First-principles data

With DFT (r2SCAN), we obtain for a defect pair of Be substituting for Si and F substituting for C (Be_Si–F_C) in 4H-silicon carbide (minimum-energy configuration at every charge state) (remark: not checked against measurements) a P_min (q = +1, EF at VBM), lowest principal value of the elastic dipole tensor Pij (P > 0 for expansion) of 0.6 eV, a middle eigenvalue of the elastic dipole tensor, charge state +1, EF at the valence band maximum (positive for lattice expansion) of 0.8 eV and a largest principal elastic dipole component, q = +1, Fermi level referenced to and set at the VBM (positive sign for lattice dilation) of 5.4 eV.